Simulation summary

formula  space group  case  theory  remark  result
Ag3Au2La3  P-62m, No. 189  (10-10) face, 6.4 Å thick  DFT (r2SCAN)  -  work function φ 3.07 eV
Cr4MoNb  F-43m, No. 216  Re_Mo, substituted fraction x = 1/4  DFT (r2SCAN)  -  lattice parameter a 6.829 Å; average distance from the impurity site to the 16 nearest atoms 2.854 Å; relative change in volume per atom -0.555 %
InAl4PAs4  R3m  -  DFT (r2SCAN)  -  computed largest gap near EF 1.202 eV; computed E_LUMO − E_HOMO 1.202 eV
BaLiSb  P63/mmc, No. 194  neutral V_Ba, 24 atoms per supercell  HISS  -  computed E_LUMO − E_HOMO 0.000 eV
Hf2NiZnN  P4/nmm  -  MACE-MPA-0 (machine-learned potential)  -  V/N 13.9 A^3/atom
Ba2Ca2SbBiS  I4mm  (100) surface, 5.2 Å film  SevenNet-0 (machine-learned potential)  -  surface energy 0.34 J/m^2
ordered NpAs0.5P0.5  P4/mmm, No. 123  -  LDA (VWN)  -  magnetization M 1.89 μB/atom
NbCo2Te3  P21/m  neutral Co vacancy (9-fold site), 24-atom cell  rVV10  -  near-Fermi-level density of states (DOS, window half-width ≈ 0.4 eV) 0.790 states/eV per atom; spin polarization near the Fermi level -25.62 %; total spin moment per cell 6.905 Bohr magnetons; maximum site-projected spin moment 1.250 Bohr magnetons
AlWTa2  P4/mmm, No. 123  (110) face, 9.4 Å thick  hybrid DFT (HSE06)  -  work function φ 5.04 eV
Ta3Ge2  P4/mbm  -  hybrid DFT (HSE06)  -  computed energy band gap 0.00 eV
GaRu2V2  Cmcm, No. 63  (110) face, 11.9 Å thick  hybrid DFT (HSE06)  -  work function φ 3.69 eV
CoRuTiGe  F-43m, No. 216  -  DFT (PBEsol)  without LO-TO splitting  highest-frequency Γ mode without LO–TO splitting 249 cm⁻¹
Sn2InAg3  Cmcm, No. 63  -  hybrid DFT (HSE06)  doubtful: it includes the strain energy of another functional's geometry  formation energy per atom 0.04 eV per atom
Bi2O2Te  I4/mmm, No. 139  Sr_Bi, substituted fraction x = 1/10  hybrid DFT (HSE06)  -  computed largest gap near EF 0.614 eV; computed E_LUMO − E_HOMO 0.000 eV
Cd3BeTeSe3  R3m, No. 160  -  DFT (r2SCAN)  -  harmonic mean of the directional hole effective masses 0.360 m0; Hill-averaged shear modulus GH 20.02 GPa; Hill-averaged Young's modulus 53.44 GPa; formation energy referenced to the P-43m phases of BeCd3Se4 and BeCd3Te4 13.67 meV atom⁻¹; νH 0.335; vL (polycrystal) 3.840 km s⁻¹
Sc6Mg2N  Fm-3m, No. 225  (111) face, 10.4 Å thick  DFT (r2SCAN)  -  near-Fermi-level density of states (DOS, window half-width ≈ 0.2 eV) 1.325 states/eV per atom
CrGeO4  I41md, No. 109  -  PET-OMat-S (machine-learned potential)  -  elastic stiffness constant C44 98.87 GPa; νH 0.287; vL (polycrystal) 8.019 km s⁻¹; polycrystalline transverse sound velocity 4.381 km s⁻¹; Debye temperature derived from elastic moduli 678.8 K
CdI2-type SiS2  P-3m1  Ir substituting for Si, 1 in 9  r2SCAN+D3(BJ)  -  lattice parameter a 3.307 Å; average distance from the impurity site to the 6 nearest atoms 2.341 Å
PdIrY2C  P4/mmm, No. 123  Lu_Y, substituted fraction x = 1/12  DFT (r2SCAN)  -  substitutional energy 0.04 eV
Zn2IrMg  I4/mmm, No. 139  (100) face, 5.7 Å thick  MACE-MPA-0 (machine-learned potential)  -  surface energy 1.35 J/m^2
PdAu4In  P-1  -  PBEsol+DMFT  -  largest screened d-shell local moment in the paramagnetic phase 0.015 Bohr magnetons; largest instantaneous d-shell magnetic moment 0.631 Bohr magnetons; m*/m_band 1.008
InVSc2N  P4/mmm, No. 123  -  DFT (r2SCAN)  -  near-Fermi-level density of states (DOS, window half-width ≈ 0.4 eV) 0.539 states/eV per atom; spin polarization near the Fermi level 15.99 %; maximum site-projected spin moment 1.657 Bohr magnetons
YCa6Se8  Fm-3m, No. 225  neutral V_Se (5-fold site), relative to the pure elements, supercell of 30 atoms  r2SCAN+D3(BJ)-ATM  -  ΔEf 0.96 eV
Co2TiSe3  P21/m, No. 11  2D form, 2L  r2SCAN+rVV10  -  magnetization M 0.64 μB/atom